First-principles data

Q: What does HSE06 on r²SCAN geometries give for a Zn atom (bonded to 4 O; 3.79 Å from the defect) at an O vacancy holding one H (charge -1; as H on metal; the missing O was bonded to 1 In, 1 Ga and 2 Zn; nearest metals Ga at 1.7 Å, Zn at 1.9 Å, In at 2.4 Å, Zn at 2.5 Å and Ga at 3.5 Å) in amorphous InGaZnO4 (cooled at 3 K/ps) (remark: such values missed their lab check; a learned potential made the glass; it may ionize in a larger cell; metals trap two of the electrons, and in HSE06 such forms are almost never as stable as charge +1; the sign means little, as η is near 1)?
A: The quadrupole coupling C_Q of ⁶⁷Zn is -30.8 MHz.

Task: estimate the HSE06 on r²SCAN geometries result for a Zn atom (bonded to 4 O; 3.69 Å from the defect) at an O vacancy holding two H (charge +2; as one H on metal and a hydroxyl; the missing O was bonded to 1 Ga and 2 Zn; nearest metals Ga at 1.8 Å, Zn at 1.9 Å, Zn at 2.9 Å, Ga at 3.3 Å and Zn at 3.4 Å) in amorphous In-Ga-Zn oxide (In:Ga:Zn = 1:1:4) (remark: such values missed their lab check; a learned potential made the glass; the sign means little, as η is near 1).
Answer: quadrupole coupling C_Q of ⁶⁷Zn 18.0 MHz

Q: What does r2SCAN meta-GGA give for a Zn atom (bonded to 4 O; 3.77 Å from the defect) at an O vacancy (charge +2; the missing O was bonded to 2 Ga and 1 Zn; nearest metals Ga at 2.1 Å, Zn at 2.4 Å, Zn at 3.1 Å, Ga at 3.2 Å and Zn at 3.5 Å) in non-crystalline In–Ga–Zn oxide with [In]:[Ga]:[Zn] = 1:1:2 (remark: such values missed their lab check; a learned potential made the glass)?
A: The quadrupole coupling C_Q of ⁶⁷Zn is 14.4 MHz and the field-gradient asymmetry η is 0.86.

Q: What does LAK on r²SCAN geometries give for a Zn atom (bonded to 4 O; 3.89 Å from the defect) at an O vacancy holding two H (charge +2; as one H on metal and a hydroxyl; the missing O was bonded to 1 Ga and 3 Zn; nearest metals Ga at 1.7 Å, Zn at 2.0 Å, Zn at 2.1 Å, Zn at 2.4 Å and Ga at 3.3 Å) in non-crystalline In–Ga–Zn oxide with [In]:[Ga]:[Zn] = 1:3:6 (remark: such values missed their lab check; a learned potential made the glass; includes a lasting rearrangement of the glass; the sign means little, as η is near 1)?
A: The quadrupole coupling C_Q of ⁶⁷Zn is -19.7 MHz.

Task: estimate the LAK on r²SCAN geometries result for a Zn atom (bonded to 4 O at 1.94 to 2.02 Å) (the highest in coupling of 3 such) in amorphous In-Zn-O with In:Zn = 1:3 (quenched, defect-free, sample ID 4) (remark: such values missed their lab check; a learned potential made the glass).
Answer: quadrupole coupling C_Q of ⁶⁷Zn 22.5 MHz

Q: What does r2SCAN meta-GGA give for a Zn atom (bonded to 4 O at 1.95 to 2.03 Å) in amorphous In-Zn-O with In:Zn = 1:1 (quenched, defect-free, sample ID 1) (remark: such values missed their lab check; a learned potential made the glass)?
A: The quadrupole coupling C_Q of ⁶⁷Zn is -10.6 MHz and the field-gradient asymmetry η is 0.74.

Q: What does LAK on r²SCAN geometries give for a Zn atom (bonded to 4 O; 2.52 Å from the defect) at interstitial H (charge -1; as a hydroxyl; nearest metals Zn at 2.5 Å, Zn at 2.5 Å, Zn at 2.7 Å, In at 2.9 Å and Zn at 3.1 Å) in amorphous In-Zn oxide (In:Zn = 1:2) (remark: such values missed their lab check; a learned potential made the glass; it may ionize in a larger cell; metals trap two of the electrons, and in HSE06 such forms are almost never as stable as charge +1; includes a lasting rearrangement of the glass)?
A: The quadrupole coupling C_Q of ⁶⁷Zn is 13.1 MHz.

Task: estimate the r²SCAN with semicore states result for a Zn atom (bonded to 4 O at 1.94 to 1.98 Å) (the higher in coupling of 2 such) in amorphous In-Zn-O with In:Zn = 1:5 (quenched, defect-free, sample ID 1) (remark: such values missed their lab check; a learned potential made the glass).
Answer: quadrupole coupling C_Q of ⁶⁷Zn 12.0 MHz

Q: What does r2SCAN meta-GGA give for a Zn atom (bonded to 4 O at 1.95 to 2.03 Å) in amorphous Ga-Zn oxide (Ga:Zn = 1:5) (defect-free, quenched sample 2) (remark: such values missed their lab check; a learned potential made the glass)?
A: The quadrupole coupling C_Q of ⁶⁷Zn is -11.8 MHz and the field-gradient asymmetry η is 0.55.

Q: What does r2SCAN meta-GGA give for a Zn atom (bonded to 5 O; 2.64 Å from the defect) at interstitial H (charge +1; as a hydroxyl; nearest metals Zn at 2.3 Å, In at 2.6 Å, In at 2.6 Å, Zn at 2.6 Å and In at 2.9 Å) in amorphous In-Zn oxide (In:Zn = 2:1) (remark: such values missed their lab check; a learned potential made the glass; the sign means little, as η is near 1)?
A: The quadrupole coupling C_Q of ⁶⁷Zn is 4.3 MHz and the field-gradient asymmetry η is 0.97.